Calculated properties

Ta2Pd intermetallic (No. 69), (001) slab, 12.8 Å film by MS0 => D(E) averaged from about 0.2 eV below to about 0.2 eV above EF 0.969 states/eV per atom
LaRhPdGa2 intermetallic (No. 129) by LDA => D(E) averaged from about 0.2 eV below to about 0.2 eV above EF 0.551 states/eV per atom
eta-AuSn4 (No. 68) by PBEsol => D(E) averaged from about 0.2 eV below to about 0.2 eV above EF 0.442 states/eV per atom
Sr4Sn2Bi5 intermetallic (No. 10), (100) slab, 16.0 Å film by r2SCAN (remark: doubtful) => D(E) averaged from about 0.2 eV below to about 0.2 eV above EF 0.593 states/eV per atom
Pd8AgZn2 (Immm), (010) surface, 10.3 Å film by HSE06 => D(E) averaged from about 0.2 eV below to about 0.2 eV above EF 0.567 states/eV per atom
Mg2ZrTi intermetallic (No. 99), (110) slab, 10.5 Å film by PBEsol => D(E) averaged from about 0.2 eV below to about 0.2 eV above EF 1.200 states/eV per atom
Pd3Cu2 intermetallic (No. 123), (110) slab, 7.7 Å film by PBEsol (remark: doubtful) => D(E) averaged from about 0.2 eV below to about 0.2 eV above EF 1.136 states/eV per atom
Li3NdBi2 intermetallic (No. 164) by HSE06 => D(E) averaged from about 0.2 eV below to about 0.2 eV above EF 0.625 states/eV per atom, spin polarization ratio near the Fermi energy 72.55 %, largest on-site spin moment 3.483 Bohr magnetons
Sr3Cu4Al2 intermetallic (No. 12), (110) slab, 16.0 Å film by r2SCAN => D(E) averaged from about 0.2 eV below to about 0.2 eV above EF 0.602 states/eV per atom
Ta2InSe2S2 (No. 44) by LDA => D(E) averaged from about 0.2 eV below to about 0.2 eV above EF 0.384 states/eV per atom
PtPd3Ag2 (P21/m), (001) surface, 8.4 Å film by r2SCAN => D(E) averaged from about 0.2 eV below to about 0.2 eV above EF 1.040 states/eV per atom
titanium silicide TiSi (No. 65) by rVV10 => D(E) averaged from about 0.2 eV below to about 0.2 eV above EF 0.579 states/eV per atom, mean Fermi speed 4.090 10⁵ m/s
SrNiCu2 (R-3m) by PBEsol => D(E) averaged from about 0.2 eV below to about 0.2 eV above EF 0.491 states/eV per atom, mean Fermi speed 4.961 10⁵ m/s, Hill-averaged shear modulus GH 31.54 GPa, VRH Young's modulus 82.21 GPa, elastic tensor component C11 172.3 GPa, elastic tensor component C12 60.93 GPa
Fe2NiGa intermetallic (No. 139) by r2SCAN => D(E) averaged from about 0.2 eV below to about 0.2 eV above EF 0.844 states/eV per atom, mean Fermi speed 3.152 10⁵ m/s, spin polarization ratio near the Fermi energy -63.96 %, largest on-site spin moment 2.622 Bohr magnetons
Y5Sc4Rh4 intermetallic (No. 87), (101) slab, 3.9 Å film by r2SCAN => D(E) averaged from about 0.2 eV below to about 0.2 eV above EF 1.014 states/eV per atom
MnCo5Zn2 intermetallic (No. 139), (100) slab, 10.0 Å film by HSE06 => D(E) averaged from about 0.2 eV below to about 0.2 eV above EF 0.223 states/eV per atom, spin polarization ratio near the Fermi energy 11.09 %, largest on-site spin moment 3.976 Bohr magnetons
Sc4Rh2NiGa (R-3m), (10-10) surface, 6.5 Å film by r2SCAN => D(E) averaged from about 0.2 eV below to about 0.2 eV above EF 0.700 states/eV per atom
ZrIrGa2 intermetallic (No. 63), (001) slab, 12.8 Å film by PBEsol (remark: doubtful) => D(E) averaged from about 0.2 eV below to about 0.2 eV above EF 0.303 states/eV per atom
PtZnIn intermetallic (No. 216), (110) slab, 10.9 Å film by TM (remark: doubtful: the k-mesh, or the interpolation on it, may be too coarse) => D(E) averaged from about 0.2 eV below to about 0.2 eV above EF 0.452 states/eV per atom
Mg3Y4Bi intermetallic (No. 166), (11-20) slab, 5.3 Å film by PBEsol => D(E) averaged from about 0.2 eV below to about 0.2 eV above EF 1.360 states/eV per atom
uranium nickel arsenide UNi2As2 (No. 129), (100) slab, 6.2 Å film by r2SCAN => D(E) averaged from about 0.2 eV below to about 0.2 eV above EF 0.822 states/eV per atom, spin polarization ratio near the Fermi energy 44.18 %, largest on-site spin moment 2.594 Bohr magnetons
Pd5Ag intermetallic, (010)-oriented slab, about 12 Å thick, with Ni for the outermost Pd by r2SCAN => D(E) averaged from about 0.2 eV below to about 0.2 eV above EF 0.783 states/eV per atom, spin polarization ratio near the Fermi energy -43.26 %, largest on-site spin moment 1.114 Bohr magnetons
Sr2Ni4GeSi (No. 164), (10-10) slab, 10.5 Å film by WC (remark: doubtful) => D(E) averaged from about 0.2 eV below to about 0.2 eV above EF 0.677 states/eV per atom
NiAgAl2 intermetallic (No. 123), (110) slab, 6.1 Å film by HSE06 (remark: doubtful) => D(E) averaged from about 0.2 eV below to about 0.2 eV above EF 0.155 states/eV per atom
HfTaSe2Te2 (No. 8), 2D form, 2 layers by HSE06+D3(BJ) => D(E) averaged from about 0.2 eV below to about 0.2 eV above EF 0.375 states/eV per atom
Sr3MgIn intermetallic (No. 63) by PBEsol => D(E) averaged from about 0.2 eV below to about 0.2 eV above EF 0.691 states/eV per atom
CrNi4 (I4/m) by r2SCAN+rVV10 => D(E) averaged from about 0.2 eV below to about 0.2 eV above EF 1.199 states/eV per atom
Ti2MoGa2 (P4/mbm), (101) surface, 12.1 Å film by HSE12s => D(E) averaged from about 0.2 eV below to about 0.2 eV above EF 0.469 states/eV per atom
calcium indium oxide Ca4In2O (No. 141), (110) slab, 8.6 Å film by BEEF-vdW => D(E) averaged from about 0.2 eV below to about 0.2 eV above EF 0.514 states/eV per atom
RhNi4Cu4 intermetallic (No. 139) by HSE06 (remark: doubtful: the run may have ended in a false, metastable or unconverged electronic or spin state) => D(E) averaged from about 0.2 eV below to about 0.2 eV above EF 0.322 states/eV per atom, spin polarization ratio near the Fermi energy -17.47 %, largest on-site spin moment 0.837 Bohr magnetons
BaLaAu4 intermetallic (No. 191), (11-20) slab, 4.8 Å film by HISS (remark: doubtful) => D(E) averaged from about 0.2 eV below to about 0.2 eV above EF 0.371 states/eV per atom
La3Pt2CuIn3 (P-62m), (10-10) surface, 6.7 Å film by HISS (remark: doubtful) => D(E) averaged from about 0.2 eV below to about 0.2 eV above EF 0.469 states/eV per atom